DFT results

At the harmonic transition-state theory on rev-vdW-DF2 level, the reaction CH3CH2CHC* → CH3CHCHC* + H* on Ru(0001) (remark: this method missed its lab check on barriers) shows a log₁₀ of the forward rate constant kf (s⁻¹) at 200 °C of 6.8, a log₁₀ of the forward rate constant kf (s⁻¹) at 300 °C of 7.9, a log₁₀ of the forward rate constant kf (s⁻¹) at 400 °C of 8.7 and a log₁₀(k_−1/s⁻¹), reverse step, per site with θ = 1 for each reacting adsorbate, T = 300 °C of 5.3.
At the harmonic transition-state theory on r²SCAN+rVV10//rev-vdW-DF2 level, loss of one H atom from adsorbed CH3 to the surface, forming CH2* and H*, on Al-terminated RuAl(100) (remark: the same calculation in rev-vdW-DF2 missed its lab check on barriers) shows a log₁₀ of the forward rate constant kf (s⁻¹) at 200 °C of -7.7, a log₁₀ of the forward rate constant kf (s⁻¹) at 300 °C of -4.3, a log₁₀ of the forward rate constant kf (s⁻¹) at 400 °C of -1.8 and a log₁₀(k_−1/s⁻¹), reverse step, per site with θ = 1 for each reacting adsorbate, T = 300 °C of 4.8.